CaPdAg (Imma) by DFT-r2SCAN → volume per atom 20 A^3/atom
Ni3MgLa2Ge4 (P-4m2) by DFT-r2SCAN → volume per atom 18 A^3/atom
Zr6Rb4BCl18 (C2/m) by r2SCAN+rVV10 → volume per atom 27 A^3/atom
YAg2Ga2 (I4/mmm) by DFT-r2SCAN → volume per atom 20 A^3/atom